Within PET-OMat-S+D3(BJ) (machine-learned potential), Ge$_{5}$SiN$_{8}$ (space group R-3m, no. 166) is found to have a shear modulus (Hill average) of 186.5 GPa, a Young's modulus (Hill average) of 439.2 GPa, an elastic constant C11 of 514.7 GPa, an elastic constant C12 of 114.7 GPa, an elastic constant C13 of 54.45 GPa and an elastic constant C33 of 566.3 GPa. Within PBE, Sr$_{2}$ZrHfO$_{6}$ (space group P4/mbm, no. 127) is found to have a density of 6.392 g/cm³, a mean distance to the nearest neighbour of 2.199 Å, a lattice constant a of 5.797 Å and a lattice constant c of 8.365 Å. Within HSE06@PBE, InAuS3 (space group C2/c) is found to have a calculated band gap of 1.30 eV. Hf$_{2}$Ti$_{3}$N$_{5}$ (space group Immm, no. 71) (+3% (010) biaxial strain) was studied in PET-OMAD-S (machine-learned potential), where its energy relative to the unstrained cell equals 31.50 meV/atom and its mean in-plane stress, positive in tension equals 15.11 GPa.